First-principles data

polar orthorhombic (Pca21) HfO2 with Eu on 18.8% of the cation sites and compensating vacancies on 4.69% of the O sites, stress-free, one quasi-random Hf26Eu6O61 cell, single domain, axis 1 the long one and 3 along the polarization as counted from fluorite / HSE06 (remark: not checked against measurements; the polar phase is strongly distorted; a more distorted form of the stress-free polar phase is lower) / e31 0.53 C/m² / e32 -0.25 C/m² / e15 0.36 C/m² / e24 0.64 C/m²
polar orthorhombic (Pca21) Hf0.25Zr0.75O2 with Sc on 12.5% of the cation sites and compensating vacancies on 3.12% of the O sites, stress-free, one quasi-random Zr21Hf7Sc4O62 cell, single domain, axis 1 the long one and 3 along the polarization as counted from fluorite / HSE06 (remark: not checked against measurements; the polar phase is strongly distorted) / e31 -0.18 C/m² / e32 -1.28 C/m² / e15 -0.02 C/m² / e24 0.63 C/m²
N-doped Pca2₁ Hf0.5Zr0.5O2 with N substituting on 3.12% of the anion sublattice and compensating O vacancies on 1.56% of O sites, (001)-oriented film, ε = -2% (biaxial), one Hf16Zr16O61N2 special quasirandom structure, monodomain, x1 along the long cell axis, x3 along P referenced to fluorite / PBEsol (remark: not checked against measurements) / e31 -0.60 C/m² / e32 -1.46 C/m² / e15 0.02 C/m² / e24 0.83 C/m²
Sr-Si co-doped wurtzite GaN with 25% Sr and 25% Si on the cation sites, zero pressure, one Ga24Sr12Si12N48 SQS, single-domain state / r2SCAN+rVV10 (remark: not checked against measurements) / e31 -0.28 C/m² / e15 -0.23 C/m² / substrate-clamped piezoelectric coefficient (e31,f) -0.40 C/m²
polar orthorhombic (Pca21) Hf0.5Zr0.5O2 with Gd on 6.25% of the cation sites, Ti on 3.12% of the cation sites and compensating vacancies on 1.56% of the O sites, stress-free, one quasi-random Zr15Hf14Gd2TiO63 cell, single domain, axis 1 the long one and 3 along the polarization as counted from fluorite / HSE06 (remark: not checked against measurements) / e31 -3.32 C/m² / e32 -2.20 C/m² / e15 -0.42 C/m² / e24 0.53 C/m²
Li-Ta co-doped wurtzite GaN with 16.7% Li and 16.7% Ta on the cation sites, zero pressure, one Ga32Li8Ta8N48 SQS, single-domain state / PBEsol (remark: not checked against measurements; the gap is narrow, which makes responses unsure) / e31 -0.39 C/m² / e15 -0.22 C/m² / substrate-clamped piezoelectric coefficient (e31,f) -0.88 C/m²